Computed values

compound, case, functional, remark, result
Mg at the Σ13 (510)[001] symmetric tilt grain boundary in bcc Mo, "most stable site, one solute atom per 0.76 nm²", r2SCAN meta-GGA, -, distance from the Mg solute to the nearest Mo atom 2.98 Å; Mg solute charge from Bader analysis 1.56 e; magnesium solute atomic volume from Voronoi analysis 19.9 Å^3
interfacial Mg at coincident Mo(001)/TiN(001), "most stable site, one solute atom per 0.79 nm², matched at 8:9 surface cells, rotated by 45°, TiN strained by -0.7% and -0.7%", r2SCAN meta-GGA, "an idealized interface, with no sites tried inside the TiN", distance from the Mg solute to the nearest Mo atom 2.69 Å; distance from the Mg solute to the nearest Ti atom 2.78 Å; distance from the Mg solute to the nearest N atom 3.33 Å; Mg solute charge from Bader analysis 1.38 e; magnesium solute atomic volume from Voronoi analysis 16.9 Å^3